Calculated properties

* YScZn2Sn2 [P63/mmc]: r2SCAN meta-GGA a-axis plasma energy 2.5 eV, Drude plasma energy ħω_p in the c direction 1.8 eV
* Au2 Th1 [P6/mmm, hexagonal]: r2SCAN meta-GGA a-axis plasma energy 4.4 eV, Drude plasma energy ħω_p in the c direction 4.8 eV
* YRu2Al2B [P4/mmm]: r2SCAN meta-GGA a-axis plasma energy 3.7 eV, Drude plasma energy ħω_p in the c direction 4.2 eV
* Sn1 Sr1 [Cmcm, orthorhombic]: r2SCAN meta-GGA unscreened plasma energy ħω_pl 2.5 eV, Fermi velocity v_F (rms) 0.50 ×10⁶ m/s, logarithmic average phonon frequency ω_log 10 meV, Allen–Dynes root-mean-square phonon frequency ω_2 12 meV, λ⟨ω²⟩ 37 meV², phonon energy at which the cumulative electron-phonon coupling λ(ω) reaches half its total 11 meV
* Ir5 Mn1 [P2/m, monoclinic]: GGA-PBEsol plasma frequency per spin channel 4.3 eV, density of states at the Fermi level per spin 0.39 per eV per atom, λ_ep in each spin channel 0.41, λ_tr (each spin) 0.43
* Mg4 Pt1 Rh1 Si2 [P-6m2, hexagonal]: PBEsol + SOC unscreened plasma energy ħω_pl 4.8 eV, Fermi velocity v_F (rms) 0.91 ×10⁶ m/s, logarithmic average phonon frequency ω_log 21 meV, Allen–Dynes root-mean-square phonon frequency ω_2 28 meV, λ⟨ω²⟩ 130 meV², phonon energy at which the cumulative electron-phonon coupling λ(ω) reaches half its total 21 meV
* columbium [Cccm, orthorhombic]: r2SCAN meta-GGA unscreened plasma energy ħω_pl 5.3 eV, Fermi velocity v_F (rms) 0.46 ×10⁶ m/s, logarithmic average phonon frequency ω_log 12 meV, Allen–Dynes root-mean-square phonon frequency ω_2 16 meV, λ⟨ω²⟩ 210 meV², phonon energy at which the cumulative electron-phonon coupling λ(ω) reaches half its total 14 meV [expt.: Nb (Im-3m): plasma energy 7.91 eV (from infrared Drude fit, optical)]
* La1 Zn2 [Imma, orthorhombic]: r2SCAN meta-GGA unscreened plasma energy ħω_pl 3.7 eV, Fermi velocity v_F (rms) 0.35 ×10⁶ m/s, logarithmic average phonon frequency ω_log 9.1 meV, Allen–Dynes root-mean-square phonon frequency ω_2 11 meV, λ⟨ω²⟩ 120 meV², phonon energy at which the cumulative electron-phonon coupling λ(ω) reaches half its total 9.2 meV